Computed values

Ag2In3Sn2 intermetallic in C2/m, no. 12 by PET-OMat-S (machine-learned potential) => volume 25.0 Å³ per atom
ZrSnSe4 (zirconium tin selenide) in P2/m, no. 10 by rev-vdW-DF2 => volume 25.9 Å³ per atom